formula & symmetry & case & theory & remark & result \\
\hline
zinc-blende ZnS & F-43m & O migration by the interstitial mechanism, path: the lowest for long-range travel, charge 0 & DFT (r2SCAN) & not checked against measurements & migration barrier at a hydrostatic volumetric strain of -1.5% 1.445 eV; migration barrier at a hydrostatic volumetric strain of +1.5% 1.443 eV; minimum hopping barrier among orientations at ε$_{biaxial}$ = -2% in the (001) plane 1.378 eV; minimum hopping barrier among orientations at ε$_{biaxial}$ = +2% in the (001) plane 1.422 eV; migration energy at -1% strain under uniaxial stress along [110], most favorable orientation 1.443 eV; migration energy at +1% strain under uniaxial stress along [110], most favorable orientation 1.468 eV \\
an isolated pair of neutral Ag and Ta atoms & - & lowest electronic state found, relative to the separate atoms & scalar-relativistic Hartree-Fock & not checked against measurements & E$_{int}$ at R = 0.9 Å 401.9 eV; E$_{int}$ at R = 1 Å 246.0 eV \\
reaction H$_{2}$O$_{2}$ + Si(OH)(OSiH$_{3}$)$_{3}$ → H$_{2}$O + Si(OOH)(OSiH$_{3}$)$_{3}$ in aqueous solution & - & purely implicit solvation in pure water, undissociated molecules at 1 M & ωB97M-V/SMD//B3LYP-D4 & checked against only a few measurements & reaction free energy at 25 °C 24.6 kJ mol⁻¹; reaction electronic energy 11.9 kJ mol⁻¹ \\
near-interface oxygen vacancy in a-Al$_{2}$O$_{3}$/a-SiO$_{2}$ & - & 1.2 Å into the amorphous Al2O3 from interface 1, total charge +1, reaction: H in the O vacancy → the vacancy + H on a nearby anion & HISS + transition-state theory with a kT/h prefactor & one path at one site in one model; an end point may not be fully relaxed; not checked against measurements & log10 of the ZPE-corrected forward rate constant in s⁻¹ at 125 °C -19.2; log10 of the ZPE-corrected forward rate constant in s⁻¹ at 400 °C -5.9; base-10 logarithm of the reverse rate constant (s⁻¹) including zero-point energy at 125 °C 3.1; base-10 logarithm of the reverse rate constant (s⁻¹) including zero-point energy at 400 °C 7.3 \\
low-cristobalite SiO$_{2}$(101) (single-silanol coverage: 4.9 nm⁻²) & - & band of the bend of OH bonded to Si (mixed with the motion of the slab's own bonds; the 2nd highest in wavenumber of 3 such; one mode per cell) at the reacting site before the step Hf-O-H* + HfCl4 → Hf-O-HfCl3* + HCl (earlier: HfCl4 binds at O-H and loses Cl as HCl, then H2O replaces the grafted group's Cl with OH, releasing HCl (three times)), 1.6 nm² per periodic cell & r²SCAN+rVV10 & - & portion of the band attributable to the stated motion 73 % \\
the gas-phase dissociation GaH(OMe)2 → GaH(OMe) + OCH3 & - & - & PBE0-D3(BJ)//ωB97X-D3(BJ) & not checked against measurements & D_0 3.63 eV \\
a shorted capacitor of wurtzite Al0.67Sc0.33N (0001) between Pt(111) electrodes & - & 8 cation planes thick, ordered alloy with zigzag chains of the rarer cation, fcc Pt strained to fit the film, abrupt single-domain model, with 1/3 N removed and 1/3 O added for each outermost cation at its top interface & TASK on r²SCAN+rVV10 geometries & not checked against measurements & average electron barrier of the two contacts, poled up minus poled down -0.52 eV \\
hydroxylated m-ZrO$_{2}$($\bar{1}$11), bridging OH coverage 4.5 nm⁻² & - & H2 adsorbed on a full inhibitor layer of butanethiol (bound by BuSH + OH* → C4H9S* + H2O; 3.0 per nm²), 10 Pa gas pressure, 1.33 nm² cell & transition-state theory on ωB97M-V//r²SCAN+rVV10 & r2SCAN+rVV10 missed its lab check on layers' densities and losses; the reference surface relaxed to a lower form & log10 of the equilibrium site occupancy (fraction of sites) by the intact molecule at 250 °C, neglecting reactions -9.0 \\
cubic (B1) Al$_{0.75}$Sc$_{0.25}$N with 18.8% Ca on the cation sublattice and 6.25% compensating vacancies on the N sublattice & - & 0 GPa, Al$_{27}$Sc$_{12}$Ca$_{9}$N$_{45}$ quasirandom supercell, single configuration & HSE06 on r²SCAN+rVV10 geometries & this method missed its lab check & calculated E$_{g}$ (counting any defect levels) 2.11 eV \\
α-PbO$_{2}$-type TiO$_{2}$ supercell (8 formula units) containing 2 Sb_Ti and 2 N_O substitutional defects & - & lowest arrangement found, stress-free, space group Pc & r²SCAN+rVV10 & not checked against measurements; the α-PbO2-type cell's phonons weren't tested & shortest lattice parameter 4.580 Å; second-longest unit-cell edge 4.975 Å; length of the longest unit-cell vector 5.549 Å; unit-cell volume per formula unit (V/Z) 31.61 Å³; max. displacement from ideal site 0.12 Å \\
a free-standing (100) film of 6 cation layers cut from antipolar orthorhombic (Pbca) Hf0.5Zr0.5O2 & - & indexed on a 10.0 × 5.2 × 5.1 Å cell, Hf and Zr in alternate planes, with 3 H2O taken up on each face per 27 Å² cell & r²SCAN on r²SCAN+rVV10 geometries & not checked against measurements & E$_{rel}$ w.r.t. monoclinic P21/c bulk and H$_{2}$O(g) at 0 K -91.5 meV per cation; energy of the parent bulk crystal relative to the bulk monoclinic (P21/c) phase 40.9 meV per cation \\
IrO$_{2}$ & #136 & W interstitial & DFT (r2SCAN) & not checked against measurements; it pushes an atom of Ir off its site & E$_{sol}$(W) vs. bulk W 2.44 eV \\